Computed values

Within r²SCAN, Ga4ZnAs4S (R3m) is found to have a low-frequency dielectric constant of 12.6.

Within B3LYP, MgBeSn2As4 (magnesium beryllium tin arsenide) (I-4) is found to have a low-frequency dielectric constant of 13.0.

Within r2SCANh, LaGaTe2 (P21/m) is found to have a low-frequency dielectric constant of 31.1.

Dy2TeS2 (Immm) was studied in HSE06, where its low-frequency dielectric constant equals 13.3.

Within r2SCANh, NaGaGe2O6 (C2/c) is found to have a low-frequency dielectric constant of 8.8.

Within r2SCAN0, mullite-type Al4Bi2O9 is found to have a low-frequency dielectric constant of 11.9.

melilite-type Be2Er2GeO7 was studied in r2SCANh, where its low-frequency dielectric constant equals 12.1.

ScAlO3 (scandium orthoaluminate) (R-3) was studied in r²SCAN, where its low-frequency dielectric constant equals 14.8.

wolframite-type ScTaO4 (P2/c) was studied in HSE06, where its low-frequency dielectric constant equals 21.1.

CuMg2V2O8 (P21/c) was studied in r2SCAN, with HSE06's ε∞, where its low-frequency dielectric constant equals 9.1.

hexagonal dilithium peroxide was studied in PBE0, where its low-frequency dielectric constant equals 9.5.

Within r2SCAN+U, with HSE06's ε∞, MnNbCl6 (manganese niobium chloride) (R-3) is found to have a low-frequency dielectric constant of 12.4.

Within r2SCANh, Na3Bi2B3O9 (P21/c) is found to have a low-frequency dielectric constant of 17.6.

InAsO3 (R3m) was studied in PBE0, where its low-frequency dielectric constant equals 7.1.

Within r2SCAN+U, with HSE06's ε∞, Gd2MoO6 (gadolinium molybdenum oxide) (I41/acd) is found to have a low-frequency dielectric constant of 15.6.

Within r2SCAN+U, with HSE06's ε∞, WO(PO4) (Pna21) is found to have a low-frequency dielectric constant of 11.6.